{"formula": "Li6WAs4", "sg": "P63mc", "xc": "r²SCAN", "principal component of the electric field gradient at the tungsten site [×10²¹ V/m²]": 0.48, "asymmetry parameter η of the W EFG tensor": 0.00}
{"formula": "MgHfN2", "sg": "I41/amd, tetragonal", "xc": "r²SCAN", "principal component of the electric field gradient at the magnesium site [×10²¹ V/m²]": 1.48, "asymmetry parameter η of the Mg EFG tensor": 0.00, "magnitude of CQ(Mg) [MHz]": 7.12, "highest NQR transition frequency for Mg [MHz]": 2.14, "principal component of the electric field gradient at the hafnium site [×10²¹ V/m²]": -6.47, "asymmetry parameter η of the Hf EFG tensor": 0.00}
{"formula": "Mg2FeIrO6", "sg": "R3", "xc": "r2SCAN+U", "principal component of the electric field gradient at the iron site [×10²¹ V/m²]": 2.70, "asymmetry parameter η of the Fe EFG tensor": 0.32}
{"formula": "Mg6NiO8", "sg": "Fm-3m, cubic", "xc": "r2SCAN+U", "principal component of the electric field gradient at the magnesium site [×10²¹ V/m²]": 0.80, "asymmetry parameter η of the Mg EFG tensor": 0.38, "magnitude of CQ(Mg) [MHz]": 3.85, "highest NQR transition frequency for Mg [MHz]": 1.12, "principal component of the electric field gradient at the nickel site [×10²¹ V/m²]": 0.00}
{"formula": "LaCoRuB2", "sg": "I-4m2, tetragonal", "xc": "r²SCAN", "principal component of the electric field gradient at the boron site [×10²¹ V/m²]": 1.16, "asymmetry parameter η of the B EFG tensor": 0.41, "magnitude of CQ(B) [MHz]": 1.14, "highest NQR transition frequency for B [MHz]": 0.585}
{"formula": "BaIn4Ga", "sg": "Cmcm, orthorhombic", "xc": "r²SCAN", "principal component of the electric field gradient at the barium site [×10²¹ V/m²]": -1.57, "asymmetry parameter η of the Ba EFG tensor": 0.63, "magnitude of CQ(Ba) [MHz]": 8.96, "highest NQR transition frequency for Ba [MHz]": 4.77, "principal component of the electric field gradient at the gallium site [×10²¹ V/m²]": 2.13, "asymmetry parameter η of the Ga EFG tensor": 0.70}
{"formula": "Cu2CdGeTe2S2", "sg": "C2, monoclinic", "xc": "r²SCAN", "principal component of the electric field gradient at the sulfur site [×10²¹ V/m²]": 11.2, "asymmetry parameter η of the S EFG tensor": 0.30, "magnitude of CQ(S) [MHz]": 18.8, "highest NQR transition frequency for S [MHz]": 9.56}
{"formula": "NbRh3", "sg": "P63/mmc", "xc": "r²SCAN", "principal component of the electric field gradient at the niobium site [×10²¹ V/m²]": -2.29, "asymmetry parameter η of the Nb EFG tensor": 0.00, "magnitude of CQ(Nb) [MHz]": 17.7, "highest NQR transition frequency for Nb [MHz]": 2.96, "principal component of the electric field gradient at the rhodium site [×10²¹ V/m²]": 3.87, "asymmetry parameter η of the Rh EFG tensor": 0.73}
{"formula": "Eu2YbCoC4", "sg": "C2/m, monoclinic", "xc": "r²SCAN", "principal component of the electric field gradient at the europium site [×10²¹ V/m²]": -9.07, "asymmetry parameter η of the Eu EFG tensor": 0.76, "magnitude of CQ(Eu) [MHz]": 198, "highest NQR transition frequency for Eu [MHz]": 54.5, "principal component of the electric field gradient at the cobalt site [×10²¹ V/m²]": -12.5, "asymmetry parameter η of the Co EFG tensor": 0.55}
{"formula": "RbPbInBr6", "sg": "P-31c, trigonal", "xc": "r2SCAN+rVV10", "principal component of the electric field gradient at the indium site [×10²¹ V/m²]": -0.57, "asymmetry parameter η of the In EFG tensor": 0.00, "magnitude of CQ(In) [MHz]": 10.6, "highest NQR transition frequency for In [MHz]": 1.76, "principal component of the electric field gradient at the bromine site [×10²¹ V/m²]": 21.5, "asymmetry parameter η of the Br EFG tensor": 0.78}
{"formula": "Rb6BrCl2F3", "sg": "C2/m, monoclinic", "xc": "r2SCAN+rVV10", "principal component of the electric field gradient at the bromine site [×10²¹ V/m²]": 3.65, "asymmetry parameter η of the Br EFG tensor": 0.19, "magnitude of CQ(Br) [MHz]": 27.3, "highest NQR transition frequency for Br [MHz]": 13.7, "principal component of the electric field gradient at the chlorine site [×10²¹ V/m²]": 1.60, "asymmetry parameter η of the Cl EFG tensor": 0.09}
{"formula": "RbK3Cd2Pb2", "sg": "Pm", "xc": "r²SCAN", "principal component of the electric field gradient at the rubidium site [×10²¹ V/m²]": -2.42, "asymmetry parameter η of the Rb EFG tensor": 0.46, "magnitude of CQ(Rb) [MHz]": 7.82, "highest NQR transition frequency for Rb [MHz]": 4.05, "principal component of the electric field gradient at the cadmium site [×10²¹ V/m²]": -22.3, "asymmetry parameter η of the Cd EFG tensor": 0.21}
{"formula": "LaAg2In2", "sg": "I4/mmm, tetragonal", "xc": "r²SCAN", "principal component of the electric field gradient at the lanthanum site [×10²¹ V/m²]": 3.81, "asymmetry parameter η of the La EFG tensor": 0.00, "magnitude of CQ(La) [MHz]": 19.0, "highest NQR transition frequency for La [MHz]": 4.07, "principal component of the electric field gradient at the silver site [×10²¹ V/m²]": -0.73, "asymmetry parameter η of the Ag EFG tensor": 0.00}
{"formula": "calcium lanthanum sulfide", "sg": "I-42d, tetragonal", "xc": "r²SCAN", "principal component of the electric field gradient at the calcium site [×10²¹ V/m²]": 1.99, "asymmetry parameter η of the Ca EFG tensor": 0.00, "magnitude of CQ(Ca) [MHz]": 1.96, "highest NQR transition frequency for Ca [MHz]": 0.421, "principal component of the electric field gradient at the lanthanum site [×10²¹ V/m²]": 7.64, "asymmetry parameter η of the La EFG tensor": 0.16}
{"formula": "Ni3Bi2S2", "sg": "R-3m", "xc": "r²SCAN", "principal component of the electric field gradient at the nickel site [×10²¹ V/m²]": 1.10, "asymmetry parameter η of the Ni EFG tensor": 0.03, "magnitude of CQ(Ni) [MHz]": 4.30, "highest NQR transition frequency for Ni [MHz]": 2.15, "principal component of the electric field gradient at the sulfur site [×10²¹ V/m²]": 0.20, "asymmetry parameter η of the S EFG tensor": 0.00}
{"formula": "Sr2Zn2Sb2O", "sg": "P63/mmc", "xc": "r²SCAN", "principal component of the electric field gradient at the zinc site [×10²¹ V/m²]": -0.96, "asymmetry parameter η of the Zn EFG tensor": 0.00, "magnitude of CQ(Zn) [MHz]": 2.82, "highest NQR transition frequency for Zn [MHz]": 0.846, "principal component of the electric field gradient at the antimony site [×10²¹ V/m²]": -13.7, "asymmetry parameter η of the Sb EFG tensor": 0.00}
{"formula": "Ca3Mg4Zn4", "sg": "Immm, orthorhombic", "xc": "r²SCAN", "principal component of the electric field gradient at the magnesium site [×10²¹ V/m²]": -0.74, "asymmetry parameter η of the Mg EFG tensor": 0.00, "magnitude of CQ(Mg) [MHz]": 3.57, "highest NQR transition frequency for Mg [MHz]": 1.07}
{"formula": "Y2ScCu3Ga4", "sg": "P-4m2, tetragonal", "xc": "r²SCAN", "principal component of the electric field gradient at the yttrium site [×10²¹ V/m²]": 4.69, "asymmetry parameter η of the Y EFG tensor": 0.72, "principal component of the electric field gradient at the scandium site [×10²¹ V/m²]": -0.71, "asymmetry parameter η of the Sc EFG tensor": 0.00, "magnitude of CQ(Sc) [MHz]": 3.77, "highest NQR transition frequency for Sc [MHz]": 0.808}
{"formula": "AcCoSn2", "sg": "Cmcm, orthorhombic", "xc": "r²SCAN", "principal component of the electric field gradient at the actinium site [×10²¹ V/m²]": 7.56, "asymmetry parameter η of the Ac EFG tensor": 0.94, "principal component of the electric field gradient at the cobalt site [×10²¹ V/m²]": 0.51, "asymmetry parameter η of the Co EFG tensor": 0.40, "magnitude of CQ(Co) [MHz]": 5.15, "highest NQR transition frequency for Co [MHz]": 1.09}
{"formula": "Rb3Pb2PaS6", "sg": "C2/m, monoclinic", "xc": "r2SCAN+rVV10", "principal component of the electric field gradient at the lead site [×10²¹ V/m²]": 0.91, "asymmetry parameter η of the Pb EFG tensor": 0.92, "principal component of the electric field gradient at the protactinium site [×10²¹ V/m²]": 10.3, "asymmetry parameter η of the Pa EFG tensor": 0.12}
{"formula": "Ba3SnAs4", "sg": "Pnma, orthorhombic", "xc": "r2SCAN+rVV10", "principal component of the electric field gradient at the tin site [×10²¹ V/m²]": 6.85, "asymmetry parameter η of the Sn EFG tensor": 0.80}
{"formula": "ordered AuTe0.5S0.5", "sg": "Cm, monoclinic", "xc": "r2SCAN+rVV10", "principal component of the electric field gradient at the tellurium site [×10²¹ V/m²]": -30.1, "asymmetry parameter η of the Te EFG tensor": 0.02, "principal component of the electric field gradient at the sulfur site [×10²¹ V/m²]": -4.32, "asymmetry parameter η of the S EFG tensor": 0.12, "magnitude of CQ(S) [MHz]": 7.25, "highest NQR transition frequency for S [MHz]": 3.63}
{"formula": "Rb2YInI6", "sg": "R3, rhombohedral", "xc": "r2SCAN+rVV10", "principal component of the electric field gradient at the yttrium site [×10²¹ V/m²]": 0.65, "asymmetry parameter η of the Y EFG tensor": 0.00, "principal component of the electric field gradient at the indium site [×10²¹ V/m²]": 1.96, "asymmetry parameter η of the In EFG tensor": 0.00, "magnitude of CQ(In) [MHz]": 36.5, "highest NQR transition frequency for In [MHz]": 6.08}
{"formula": "Li4Lu2O5", "sg": "Cmmm, orthorhombic", "xc": "r²SCAN", "principal component of the electric field gradient at the lutetium site [×10²¹ V/m²]": -6.74, "asymmetry parameter η of the Lu EFG tensor": 0.94, "magnitude of CQ(Lu) [MHz]": 569, "highest NQR transition frequency for Lu [MHz]": 110}
{"formula": "ZrTi2Cu", "sg": "Immm, orthorhombic", "xc": "r²SCAN", "principal component of the electric field gradient at the zirconium site [×10²¹ V/m²]": -4.97, "asymmetry parameter η of the Zr EFG tensor": 0.87, "magnitude of CQ(Zr) [MHz]": 21.1, "highest NQR transition frequency for Zr [MHz]": 5.71, "principal component of the electric field gradient at the titanium site [×10²¹ V/m²]": 1.62, "asymmetry parameter η of the Ti EFG tensor": 0.96}
{"formula": "LaY2Ga6", "sg": "P6/mmm, hexagonal", "xc": "r²SCAN", "principal component of the electric field gradient at the gallium site [×10²¹ V/m²]": -1.44, "asymmetry parameter η of the Ga EFG tensor": 0.11, "magnitude of CQ(Ga) [MHz]": 5.97, "highest NQR transition frequency for Ga [MHz]": 2.99}
{"formula": "FeCu5Au6", "sg": "Immm", "xc": "r²SCAN", "principal component of the electric field gradient at the iron site [×10²¹ V/m²]": 2.83, "asymmetry parameter η of the Fe EFG tensor": 0.20}
{"formula": "Zn3InAlO6", "sg": "R3m, rhombohedral", "xc": "r²SCAN", "principal component of the electric field gradient at the indium site [×10²¹ V/m²]": 6.05, "asymmetry parameter η of the In EFG tensor": 0.00, "magnitude of CQ(In) [MHz]": 113, "highest NQR transition frequency for In [MHz]": 18.8, "principal component of the electric field gradient at the aluminum site [×10²¹ V/m²]": -2.53, "asymmetry parameter η of the Al EFG tensor": 0.00}
{"formula": "Ba2OS", "sg": "Cmc21, orthorhombic", "xc": "r2SCAN+rVV10", "principal component of the electric field gradient at the oxygen site [×10²¹ V/m²]": -1.97, "asymmetry parameter η of the O EFG tensor": 0.95, "magnitude of CQ(O) [MHz]": 1.22, "highest NQR transition frequency for O [MHz]": 0.324, "principal component of the electric field gradient at the sulfur site [×10²¹ V/m²]": -1.66, "asymmetry parameter η of the S EFG tensor": 0.61}
{"formula": "AcZr2F11", "sg": "Ibam, orthorhombic", "xc": "r²SCAN", "principal component of the electric field gradient at the actinium site [×10²¹ V/m²]": 11.8, "asymmetry parameter η of the Ac EFG tensor": 0.70, "principal component of the electric field gradient at the zirconium site [×10²¹ V/m²]": -6.41, "asymmetry parameter η of the Zr EFG tensor": 0.72, "magnitude of CQ(Zr) [MHz]": 27.3, "highest NQR transition frequency for Zr [MHz]": 7.55}
{"formula": "SrMg3(P2O7)2", "sg": "P21/c, monoclinic", "xc": "r²SCAN", "principal component of the electric field gradient at the strontium site [×10²¹ V/m²]": -4.48, "asymmetry parameter η of the Sr EFG tensor": 0.52, "magnitude of CQ(Sr) [MHz]": 33.0, "highest NQR transition frequency for Sr [MHz]": 5.39}
{"formula": "Zr2AgC", "sg": "Cmcm, orthorhombic", "xc": "r²SCAN", "principal component of the electric field gradient at the silver site [×10²¹ V/m²]": 6.04, "asymmetry parameter η of the Ag EFG tensor": 0.47, "principal component of the electric field gradient at the carbon site [×10²¹ V/m²]": 0.58, "asymmetry parameter η of the C EFG tensor": 0.28}